| Compound | Space group | System | Theory | Remark | Result |
|---|---|---|---|---|---|
| PbMg4P2Sb2 | P4/mmm, no. 123 | on the lattice of Mg4PbP2As2 | r2SCAN+D3(BJ) | - | density of electronic states g(E) within roughly 0.2 eV on either side of the Fermi level 0.519 states/eV per atom |
| Pd2Ni2GeSi3 | Pm | +1.5% biaxial strain in the (001) plane | GGA-PBEsol | - | density of electronic states g(E) within roughly 0.2 eV on either side of the Fermi level 0.282 states/eV per atom; energy relative to the unstrained structure 3.751 meV per atom; average in-plane normal stress (+ tensile, − compressive) 3.057 GPa |
| Ni2Ir3Cu | P3m1, no. 156 | - | RPBE | - | density of electronic states g(E) within roughly 0.2 eV on either side of the Fermi level 1.327 states/eV per atom; spin polarization around the Fermi energy -22.20 %; largest local spin magnetic moment μ_spin 0.804 μB |
| Hf2Zr2NbC3N2 | Imm2 | -4.5% biaxial strain in the (100) plane | r²SCAN | - | density of electronic states g(E) within roughly 0.2 eV on either side of the Fermi level 0.227 states/eV per atom; energy relative to the unstrained structure 99.08 meV per atom; average in-plane normal stress (+ tensile, − compressive) -31.19 GPa |
| SnVS4 | - | 2D form, on the lattice of VSnSe4 | GGA-PBE | - | density of electronic states g(E) within roughly 0.2 eV on either side of the Fermi level 0.478 states/eV per atom |
| TaTi3Si2Ge2 | Pmmm | - | WC | - | density of electronic states g(E) within roughly 0.2 eV on either side of the Fermi level 0.607 states/eV per atom |
| SnHfTe4 | P-3m1, no. 164 | - | r2SCAN+rVV10 | - | density of electronic states g(E) within roughly 0.2 eV on either side of the Fermi level 0.268 states/eV per atom |
| Cu2NF | P-4m2 | - | GGA-PBE | - | density of electronic states g(E) within roughly 0.2 eV on either side of the Fermi level 0.336 states/eV per atom; Fermi-surface average of vF 3.389 10⁵ m/s |
| PbSn3Ga4 | I-42m, no. 121 | - | RPBE | doubtful | density of electronic states g(E) within roughly 0.2 eV on either side of the Fermi level 0.490 states/eV per atom |
| HfNiSi2 | P4/mmm | - | LAK | - | density of electronic states g(E) within roughly 0.2 eV on either side of the Fermi level 0.444 states/eV per atom; Fermi-surface average of vF 5.334 10⁵ m/s |
| Bi3GaIn2 | Imm2, no. 44 | - | PBE+D3(BJ) | doubtful | density of electronic states g(E) within roughly 0.2 eV on either side of the Fermi level 0.102 states/eV per atom |
| MoTiN2 | P-6m2, no. 187 | at 4 GPa | GGA-PBEsol | - | density of electronic states g(E) within roughly 0.2 eV on either side of the Fermi level 0.567 states/eV per atom; Fermi-surface average of vF 2.730 10⁵ m/s |
| Ti2Zr2HfN5 | R3m, no. 160 | +1.5% biaxial strain in the (0001) plane | vdW-DF-cx | - | density of electronic states g(E) within roughly 0.2 eV on either side of the Fermi level 0.392 states/eV per atom |
| VMoN2 | P-6m2, no. 187 | on the lattice of MoNbN2 | GGA-PBE | - | density of electronic states g(E) within roughly 0.2 eV on either side of the Fermi level 0.515 states/eV per atom; Fermi-surface average of vF 3.021 10⁵ m/s |
| LiRh | P-6m2 | -1% biaxial strain in the (0001) plane | PBEsol+SOC | - | density of electronic states g(E) within roughly 0.2 eV on either side of the Fermi level 0.744 states/eV per atom; Fermi-surface average of vF 4.243 10⁵ m/s |
| Hf4CN3 | R-3m | - | GGA-PBEsol | - | density of electronic states g(E) within roughly 0.2 eV on either side of the Fermi level 0.266 states/eV per atom |
| Ni2P | P-62m | - | GGA-PBE | - | density of electronic states g(E) within roughly 0.2 eV on either side of the Fermi level 0.640 states/eV per atom |
| SnPdCuAg | Pm, no. 6 | -1.2% biaxial strain in the (100) plane | r²SCAN | - | density of electronic states g(E) within roughly 0.2 eV on either side of the Fermi level 0.332 states/eV per atom; energy relative to the unstrained structure 2.299 meV per atom; average in-plane normal stress (+ tensile, − compressive) -1.853 GPa |
| Pt2CoFe | Fm-3m, no. 225 | - | r²SCAN | not the ground state | density of electronic states g(E) within roughly 0.2 eV on either side of the Fermi level 0.665 states/eV per atom; Fermi-surface average of vF 4.386 10⁵ m/s; spin polarization around the Fermi energy -63.95 %; largest local spin magnetic moment μ_spin 3.279 μB |
| Pt3W | I4/mmm, no. 139 | -0.75% biaxial strain in the (001) plane | GGA-PBE | - | density of electronic states g(E) within roughly 0.2 eV on either side of the Fermi level 0.685 states/eV per atom; Fermi-surface average of vF 4.371 10⁵ m/s; energy relative to the unstrained structure 1.819 meV per atom; average in-plane normal stress (+ tensile, − compressive) -2.747 GPa |
| TmHg | Pm-3m | - | r²SCAN | doubtful: the average over energy may be far from the value at the Fermi level itself, and can even change the other way | density of electronic states g(E) within roughly 0.2 eV on either side of the Fermi level 3.998 states/eV per atom; Fermi-surface average of vF 1.136 10⁵ m/s; spin polarization around the Fermi energy -88.13 % |
| Sn2AuPd3 | P-3m1, no. 164 | +2% uniaxial strain along [1-100], other dimensions held | GGA-PBE | - | density of electronic states g(E) within roughly 0.2 eV on either side of the Fermi level 0.355 states/eV per atom |
| RuCo3Ge2Si2 | Cm | - | r²SCAN | - | density of electronic states g(E) within roughly 0.2 eV on either side of the Fermi level 0.559 states/eV per atom |
| Cr2Mo5 | Fmmm, no. 69 | -1% biaxial strain in the (001) plane | GGA-PBEsol | - | density of electronic states g(E) within roughly 0.2 eV on either side of the Fermi level 0.730 states/eV per atom; energy relative to the unstrained structure 4.064 meV per atom; average in-plane normal stress (+ tensile, − compressive) -4.474 GPa |
| Al3VN | Pm-3m, no. 221 | on the lattice of VFe3N | revPBE | - | density of electronic states g(E) within roughly 0.2 eV on either side of the Fermi level 0.771 states/eV per atom; spin polarization around the Fermi energy -72.52 %; largest local spin magnetic moment μ_spin 0.645 μB |
| AgAu | Pm-3m, no. 221 | - | PBE+SOC | - | density of electronic states g(E) within roughly 0.2 eV on either side of the Fermi level 0.290 states/eV per atom |
| hexagonal close-packed Li | - | - | MS2 | - | density of electronic states g(E) within roughly 0.2 eV on either side of the Fermi level 0.470 states/eV per atom; Fermi-surface average of vF 7.840 10⁵ m/s |
| L10 CuNi | P4/mmm | +3% uniaxial strain along [100] | GGA-PBE | doubtful | density of electronic states g(E) within roughly 0.2 eV on either side of the Fermi level 1.271 states/eV per atom |
| NbMoSi4 | Amm2, no. 38 | - | GGA-PBEsol | - | density of electronic states g(E) within roughly 0.2 eV on either side of the Fermi level 0.597 states/eV per atom |
| Ti3C2 | R3m | +3% biaxial strain in the (0001) plane | optB86b-vdW | - | density of electronic states g(E) within roughly 0.2 eV on either side of the Fermi level 0.459 states/eV per atom |
| LaO | Fm-3m, no. 225 | - | r²SCAN | - | density of electronic states g(E) within roughly 0.2 eV on either side of the Fermi level 0.476 states/eV per atom; Fermi-surface average of vF 7.362 10⁵ m/s |
| InGaPSb | R3m | - | PBE+D3 | - | density of electronic states g(E) within roughly 0.2 eV on either side of the Fermi level 0.149 states/eV per atom |